Computed values

PBE0-D3(BJ)//ωB97X-D3(BJ) run on exchange reaction MoI₄(g) + Al(CH₃)₂Cl(g) → MoClI₃(g) + Al(CH₃)₂I(g) (remark: not checked against measurements) finished: ΔH of reaction at 298 K = 20.4 kJ/mol
CCSD(T)//ωB97X-D3(BJ) run on protonolysis reaction WCl₅(g) + N₂H₄(g) → W(NH₂NH)Cl₄(g) + HCl(g) (remark: the same calculation in ωB97M-V missed its lab check on transition metals' reaction enthalpies; strong spin-orbit coupling is left out) finished: ΔH of reaction at 298 K = -58.9 kJ/mol
PBE0-D3(BJ) run on the gas-phase reaction Pb(NEt2)4 → PbH(NEt2)3 + EtN=CHMe (remark: not checked against measurements) finished: enthalpy change of the reaction at 298 K = 59.7 kJ/mol, reaction entropy ΔS_r (298 K, 1 bar) = 209 J/(mol K)
CCSD(T)//ωB97X-D3(BJ) run on abstraction SiH₂Cl₂(g) + NH₂(g) → SiHCl₂(g) + NH₃(g) finished: ΔH of reaction at 298 K = -60.3 kJ/mol
ωB97M(2)//PBE0-D3(BJ) run on the gas-phase reaction MoOCl3 + SiH4 → Mo(O)HCl2 + SiH3Cl (remark: not checked against measurements) finished: enthalpy change of the reaction at 298 K = 9.0 kJ/mol
rev-vdW-DF2//PBE0-D3(BJ) run on gas-phase reaction Al(CH3)Cl2 → Al(CH3)Cl + Cl (remark: not checked against measurements) finished: molar reaction enthalpy at 298 K = 476.7 kJ/mol
PBE0-D3(BJ) run on gas-phase reaction Al(N(CH3)2)2(dmap) → Al(N(CH3)2)2 + dmap, dmap: 1-dimethylamino-2-propoxide (remark: not checked against measurements) finished: molar reaction enthalpy at 298 K = 533.6 kJ/mol, reaction entropy ΔS at T = 298 K and p = 1 bar = 227 J/(mol K)
rev-vdW-DF2//PBE0-D3(BJ) run on gas-phase reaction Zr(N(CH3)2)3Cp → Zr(CH3NCH2)(N(CH3)2)Cp + HN(CH3)2 (remark: not checked against measurements) finished: molar reaction enthalpy at 298 K = 198.8 kJ/mol